Computed values

optB86b-vdW on r²SCAN geometries gives iridium impurity atoms dissolved in zirconium nitride [Fm-3m] (rich limits from the elemental reference phases or the onset of spontaneous vacancy formation, neglecting secondary compound phases) (remark: the same calculation in r2SCAN missed its lab check) a Q (V_Zr mechanism, equilibrium, Zr-rich, from the most stable site) of 7.80 eV, an activation energy for N-vacancy-mediated diffusion at equilibrium under Zr-rich conditions, referenced to the most stable site of 3.41 eV, an activation energy for Zr-vacancy-mediated diffusion at equilibrium under N-rich conditions, referenced to the most stable site of 2.50 eV and a Q (V_N mechanism, equilibrium, N-rich, from the most stable site) of 9.38 eV.